Compound; System; Functional; Remark; Potential energy (relative to the slab at rest and the projectile far away) [eV]
bare monoclinic HfO2(-111); one impact of a neutral 50 eV Ar atom, incident along the normal, aimed at a point 0.1 Å from the highest atom, which is O, on a line that passes 0.10 Å from O at the top and 1.82 Å from Hf 0.9 Å below the top, slab at 0 K, at the moment of the greatest force on the projectile; r²SCAN+rVV10 on r²SCAN geometries; "not checked against measurements; one trajectory, not a mean"; 23.03
clean Pt(111); one impact of a neutral 6.8 eV Xe atom, incident angle 45° (0° = normal), undeflected path 1.61 Å from one Pt and 0.84 Å from a second, both in the topmost layer, sample at 0 K, frame with the highest force on the projectile; PBEsol on r²SCAN geometries; "not checked against measurements; one trajectory, not a mean"; 1.81
Si(100)-(2×1):Cl with one Cl per dimer Si atom; one impact of a neutral 50 eV Ar atom, incident along the normal, on a line that passes 0.51 Å from Cl 1.9 Å above the top and 0.27 Å from Si at the top, slab at 0 K, at the moment of the greatest force on the projectile; PBEsol on r²SCAN geometries; "not checked against measurements; one trajectory, not a mean"; 21.72
(2×1)-reconstructed Si0.5Ge0.5(100) surface with every dimer atom capped by a single Cl; one impact of a neutral 25 eV Ar atom, incident along the normal, on a line that passes 1.58 Å from Cl 1.9 Å above the top and 1.82 Å from Si 2.5 Å below the top, slab at 0 K, at the moment of the greatest force on the projectile; r²SCAN; "not checked against measurements; one trajectory, not a mean"; 6.20
clean Mo(110); one impact of a neutral 25 eV Ar atom, incident along the normal, on a line that passes 1.56 Å from Mo at the top and 1.68 Å from Mo at the top, slab at 0 K, at the moment of the greatest force on the projectile; r²SCAN; "not checked against measurements; one trajectory, not a mean"; 14.12
graphite(0001); one impact of a neutral 14 eV Ar atom, incident at 60° from the normal, on a line that passes 1.38 Å from C at the top and 1.31 Å from C at the top, slab at 0 K, at the moment of the greatest force on the projectile; PBEsol on r²SCAN geometries; "not checked against measurements; one trajectory, not a mean"; 2.42
clean W(100); one impact of a neutral 8 eV He atom, incident along the normal, on a line that passes 1.16 Å from W at the top and 1.63 Å from W at the top, slab at 0 K, at the moment of the greatest force on the projectile; r²SCAN; "not checked against measurements; one trajectory, not a mean"; 6.92
clean Cu(111); one impact of a neutral 5 eV O atom, arriving at 90° to the surface plane, directed at a point 0.1 Å from the highest copper atom, line of approach 0.10 Å from top Cu and 1.36 Å from Cu 2.1 Å down from the top, target at 0 K, as the force on the impinging particle reaches its maximum; r²SCAN+rVV10 on r²SCAN geometries; "not checked against measurements; one trajectory, not a mean"; 3.74